Simulation summary

C14H8Cu2N6O (space group C2/c) by r²SCAN+rVV10 → n(N 2p) per atom summed over filled states 3.5, centre of gravity of the occupied N 2p states with respect to the top of the valence band -5.22 eV, n(H 1s) per atom summed over filled states 0.6, centre of gravity of the occupied H 1s states with respect to the top of the valence band -7.13 eV
C1 Cs2 I18 Zr7 (space group R-3) by r²SCAN+rVV10 → n(Cs 5p) per atom summed over filled states 6.0, centre of gravity of the occupied Cs 5p states with respect to the top of the valence band -9.58 eV, n(Zr 4d) per atom summed over filled states 2.9, centre of gravity of the occupied Zr 4d states with respect to the top of the valence band -3.30 eV, n(C 2p) per atom summed over filled states 3.2, centre of gravity of the occupied C 2p states with respect to the top of the valence band -4.17 eV